1. hafnium cobalt silicide (HfCo<sub>2</sub>Si) (P4/mmm, No. 123), +1% [110] uniaxial strain: CHGNet 0.3.0 (machine-learned potential) (remark: doubtful: it relaxed to a cell whose proportions differ from the given one's by over 8%) strain-induced change in total energy 0.449 meV atom⁻¹, applied uniaxial stress (σ > 0 for tension) 1.079 GPa
2. PtSe2, sheet, +0.75% biaxial strain in its plane: PBEsol+SOC strain-induced change in total energy 1.234 meV atom⁻¹, mean normal membrane stress (tension positive) 0.731 N/m
3. SnSi<sub>3</sub>O<sub>8</sub> (C2/m, No. 12), -2% [010] uniaxial strain: GGA-PBE strain-induced change in total energy 5.621 meV atom⁻¹, applied uniaxial stress (σ > 0 for tension) -9.971 GPa
4. cesium lead tin chloride (Cs<sub>2</sub>PbSnCl<sub>6</sub>) (P4/mmm, No. 123), strained +3.6% in shear between [110] and [001]: PET-MAD-S 1.6 (machine-learned potential) strain-induced change in total energy 0.826 meV atom⁻¹, τ 0.206 GPa
5. CaCdSn<sub>2</sub> intermetallic (P4/mmm, No. 123), biaxially strained by +2.4% in the (001) plane: PET-OMat-S (machine-learned potential) strain-induced change in total energy 6.337 meV atom⁻¹, half-trace of the in-plane stress tensor (compression negative) 1.464 GPa
6. 2H β-GaSe, biaxially strained by +1% in the (0001) plane: SevenNet-l3i5+D3(BJ) (machine-learned potential) strain-induced change in total energy 1.661 meV atom⁻¹, half-trace of the in-plane stress tensor (compression negative) 1.056 GPa
7. barium strontium titanium oxide (BaSrTi<sub>2</sub>O<sub>6</sub>) (P4mm, No. 99), -1.2% [100] uniaxial strain: rigid-ion Morse (force field) (remark: doubtful) strain-induced change in total energy 0.861 meV atom⁻¹, applied uniaxial stress (σ > 0 for tension) -1.857 GPa
8. PbSiP<sub>2</sub> (P3m1, No. 156), (0001) in-plane biaxial strain of +1.6%, no out-of-plane cell relaxation: PBE+D3 strain-induced change in total energy 5.131 meV atom⁻¹, half-trace of the in-plane stress tensor (compression negative) 1.891 GPa